DFT results

[r²SCAN] KH2PO3Te [Cm], -1.2% uniaxial strain along [010]: strain energy = 0.394 meV atom⁻¹, uniaxial stress (tension positive) = -0.520 GPa
[PET-OMat-S (machine-learned potential)] Zr4V4W3Re [C2/m], +1% uniaxial strain along [100]: strain energy = 0.566 meV atom⁻¹, uniaxial stress (tension positive) = 1.048 GPa